P21/c Bi2O3(010) on F-43m BeSe(100)
functional: r2SCAN+rVV10 with HSE06 band edges
valence offset (film less substrate): -1.06 eV
conduction offset (film less substrate): -1.33 eV

Hf3V on ZrO2
functional: r2SCAN
remark: a learned potential made the glass; this method failed a lab check: effective work function on HfO₂
effective work function: 3.74 eV

AlB2-type ThNi2(0001) deposited on cubic BeS(111)B
functional: r2SCAN+rVV10
remark: this method failed a lab check: work of separation
work of separation: 1.66 J/m²

interface of AlSb with InAs, (001) orientation, at the in-plane lattice constant of AlSb
functional: HSE06 with spin–orbit coupling
electron barrier from the first layer into the second: -1.47 eV
hole barrier from the first layer into the second: 0.105 eV
calculated first layer's gap: 1.54 eV
calculated second layer's gap: 0.175 eV
experiment: the interface of AlSb with InAs: conduction band offset = 1.35 eV (AlSb's edge is the higher, 300 K), valence band offset = 0.18 eV (AlSb's edge is the higher, (001) face)